Simulation summary

| compound | symmetry | case | functional | remark | result |
|---|---|---|---|---|---|
| Sr3RhN3 | P63/m | (0001) surface, 7.9 Å film | HSE06 | - | electron work function 3.0 eV |
| Sc4NiCu3 | P4/mmm, no. 123 | neutral vacant Ni site, 32-atom cell | vdW-DF3-opt2 | - | density of states within about 0.4 eV of the Fermi energy 0.819 states/eV per atom |
| SrSc2O4 | Cmcm | Lu substituting for Sc, 1 in 12 | B3LYP | - | calculated max. energy gap near EF 4.812 eV; calculated HOMO-LUMO gap 4.812 eV |
| plutonium antimonide(001) slab | Fm-3m, no. 225 | 12.3 Å film | HSEsol | - | electron work function 4.3 eV |
| CuNi5In2 | Amm2, no. 38 | - | PBEsol | - | mean atomic volume 13 Å³ per atom |
| Bi2SSeI2 | - | sheet | r2SCAN+D3(BJ) | doubtful | CBM depth below vacuum 4.4 eV |
| thortveitite (scandium pyrosilicate) | C2/m, no. 12 | - | r2SCAN+D3(BJ)-ATM | - | calculated max. energy gap near EF 4.978 eV; calculated HOMO-LUMO gap 4.978 eV |
| MgPt2Ni | I4/mmm, no. 139 | - | PBEsol | - | ΔHf -0.4 eV/atom |
| Ti6CSb | R-3, no. 148 | substitutional Pb impurity at the Sb site, 1 in 4 | SG4 | - | density of states within about 0.4 eV of the Fermi energy 0.864 states/eV per atom |
| Y4Ga2N(001) slab | I4/mmm, no. 139 | 14.8 Å film | LDA | - | density of states within about 0.2 eV of the Fermi energy 0.507 states/eV per atom |
| Zn2Ga2Al3 | C2/m | (100) surface, 11.4 Å film | BLYP | doubtful: it includes the strain energy of another functional's geometry | surface energy 0.2 J/m^2 |
| TiIrSi | Pnma | W substituting for Ti, 1 in 8 | r2SCAN | - | a-axis length 6.257 Å; lattice parameter b 3.835 Å; cell length c 7.200 Å; mean dopant-site bond length (CN = 11) 2.810 Å; volume change per atom -0.407 % |